First-principles data

When Ni2SnTe2 (P63/mmc) is calculated with r2SCAN+rVV10, the mean Bader charge (Ni) is -0.19 e, the mean Bader charge (Sn) is 0.57 e and the mean Bader charge (Te) is -0.09 e.